Simulation summary

| Compound | Space group | Method | Mixing energy relative to Fr₂Na₃I₅ and Fr₂Na₃Cl₅ in the C2/m structure [meV/atom] |
|---|---|---|---|
| Na₃Fr₂ICl₄ | No. 8 | HSE | 15.02 |